{"compound": "Mn3B (manganese boride)", "space_group": "Cmcm", "method": "r²SCAN", "chroma C*": 3, "L*": 80, "a* value": -1, "colour coordinate b*": 3, "lowest of the three principal plasma energies [eV]": 1.66, "second-highest principal plasma energy divided by the highest": 0.85}